Computed values

| crystal | system | theory | remark | longitudinal wave velocity along the c axis at constant electric displacement [km s⁻¹] |
|---|---|---|---|---|
| wurtzite AlN with La on 16.7% of the cation sites | (0001) film at 0% biaxial strain, one quasi-random Al40La8N48 cell | PBEsol | not checked against measurements | 8.45 |
| wurtzite GaN with 16.7% La on the cation sublattice | (0001) film at +1% biaxial strain, one quasi-random Ga40La8N48 cell | r2SCAN | not checked against measurements | 6.80 |